First-principles data

We ran HSE06 on r2SCAN geometries on an H atom (neighbours Zn at 1.67 Å (which has 2 O), Zn at 1.75 Å (4 O); nearest O at 2.66 and 2.82 Å; H at 1.80 Å) at an O vacancy holding two H (charge +1; as two H on metals; the missing O was bonded to 1 Ga and 2 Zn; nearest metals Zn at 1.7 Å, Zn at 2.6 Å, Ga at 3.5 Å, Zn at 3.5 Å and Zn at 3.5 Å) in amorphous InGaZnO4 (remark: a learned potential made the glass; this form is never the stable one in HSE06) and found that its A_iso(¹H) is 488 MHz, its ¹H A-tensor principal value (smallest by absolute value) is 483 MHz, its ¹H A-tensor principal value (middle by absolute value) is 486 MHz and its ¹H hyperfine coupling tensor principal component (largest in magnitude) is 496 MHz.
When an H atom (neighbours Ga at 1.58 Å (which has 3 O); nearest O at 2.45 and 2.64 Å) at an O vacancy holding one H (charge 0; as H on metal; the missing O was bonded to 2 Ga and 1 Zn; nearest metals Ga at 1.6 Å, Zn at 2.1 Å, Ga at 2.3 Å, Ga at 3.1 Å and Zn at 3.1 Å) in amorphous indium gallium zinc oxide with an atomic ratio of In:Ga:Zn = 1:2:1 is calculated with r²SCAN (remark: not checked against measurements; a learned potential made the glass; this form is never the stable one in HSE06), the A_iso(¹H) is 40.6 MHz, the ¹H A-tensor principal value (smallest by absolute value) is 37.3 MHz, the ¹H A-tensor principal value (middle by absolute value) is 38.7 MHz and the ¹H hyperfine coupling tensor principal component (largest in magnitude) is 45.7 MHz.
We ran r²SCAN on an H that isn't a hydroxyl's at interstitial H (charge 0; with a neutral H atom or a hole on O) in non-crystalline Ga2O3 (remark: not checked against measurements; a learned potential made the glass; such forms are almost never the stable ones; some sites aren't minima in HSE06; some sites ionize in HSE06) and found that its average isotropic ¹H HFCC for 7 sites is 1093 MHz, its lowest of 7 site values of the isotropic ¹H hyperfine parameter is 839 MHz, its maximum isotropic hfc constant for ¹H (7 sites) is 1367 MHz, its variability (1 SD) of the Fermi contact term of the ¹H hyperfine interaction across 7 sites is 233 MHz, its isotropic ¹H hyperfine coupling (mean over the 3 sites where it's bonded to 1 Ga) is 932 MHz and its isotropic ¹H hyperfine coupling (mean over the 3 sites where it's bonded to no metal) is 1338 MHz.